PBEsol+DMFT run on VTa2Nb2 (P-1) finished: calculated bandgap = 0.0 eV
HISS run on Cu3Au-type Pt3In, ε_biax = -0.8% in the (111) plane finished: DOS near EF (about ±0.2 eV) = 0.527 states/eV per atom, mean Fermi speed = 5.333 10⁵ m/s, strain energy = 2.363 meV/atom, mean in-plane normal stress in the tension-positive convention = -3.045 GPa